DFT results

Q: What does PBEsol give for DyCuSb2 [P4/nmm]?
A: The energy of formation is -0.7 eV per atom.

Task: estimate the PET-OMat-S (machine-learned potential) result for Co2Ag3Al3 [Cm].
Answer: energy of formation -0.1 eV per atom

Task: estimate the PBEsol result for VZnCd2Ga3 [No. 12].
Answer: energy of formation 0.0 eV per atom

Q: What does r2SCAN give for RuCu2Al3 [No. 123]?
A: The energy of formation is -0.5 eV per atom.

Q: What does WC give for K2LaBiSe4 [P2/m]?
A: The energy of formation is -1.3 eV per atom.

Q: What does PBEsol give for In3Bi3Se8 [No. 166]?
A: The energy of formation is -0.4 eV per atom.

Q: What does LDA give for YS2 (yttrium disulfide) [No. 12] (remark: doubtful: it includes the strain energy of another functional's geometry)?
A: The energy of formation is -2.0 eV per atom.

Q: What does LDA give for Tl3SeF [P21/m] (remark: doubtful: it includes the strain energy of another functional's geometry)?
A: The energy of formation is -0.8 eV per atom.

Q: What does vdW-DF-cx give for InAl3N2P2 [No. 156] (remark: doubtful: it includes the strain energy of another functional's geometry)?
A: The energy of formation is -0.5 eV per atom.

Q: What does HSE06 give for PdTl2Br6 [No. 225]?
A: The energy of formation is -0.7 eV per atom.

Task: estimate the r2SCAN result for ZrScCo4Al2 [No. 123].
Answer: energy of formation -0.4 eV per atom

Q: What does PBEsol give for Rb2MgCdF6 [Fm-3m]?
A: The energy of formation is -2.9 eV per atom.

Task: estimate the r²SCAN+D3(BJ)-ATM result for a sheet of SnGeSSe3 [P21/m] (1 layer).
Answer: energy of formation -0.3 eV per atom

Q: What does PBEsol give for Pd4Ni4Sn3Ge [Cm]?
A: The energy of formation is -0.4 eV per atom.

Q: What does PBEsol give for K2TlPO4 [I-42m]?
A: The energy of formation is -2.0 eV per atom.

Q: What does HSE06 give for MgAg2Cu [No. 225] (remark: doubtful: it includes the strain energy of another functional's geometry)?
A: The energy of formation is -0.1 eV per atom.

Q: What does r2SCAN give for Sc4PdZnGa2 [No. 166]?
A: The energy of formation is -0.7 eV per atom.

Q: What does r²SCAN+D3(BJ) give for WMo2Se6 [No. 8]?
A: The energy of formation is -0.7 eV per atom.

Q: What does HSE06 give for PdNi3In6 [P3m1] (remark: doubtful: it includes the strain energy of another functional's geometry)?
A: The energy of formation is -0.3 eV per atom.

Task: estimate the LDA result for NbMn2S6 [No. 12] (remark: doubtful: it includes the strain energy of another functional's geometry).
Answer: energy of formation -0.9 eV per atom

Task: estimate the r2SCAN result for LaTeO4F [No. 12].
Answer: energy of formation -2.3 eV per atom

Task: estimate the r2SCAN result for Cu4Zn2SnPbS8 [No. 6].
Answer: energy of formation -0.5 eV per atom

Q: What does SCAN give for Sr2Y2Au2Se3S3 [No. 6] (remark: doubtful: it includes the strain energy of another functional's geometry)?
A: The energy of formation is -1.7 eV per atom.

Q: What does PBEsol give for RhCo3 [No. 123]?
A: The energy of formation is 0.1 eV per atom.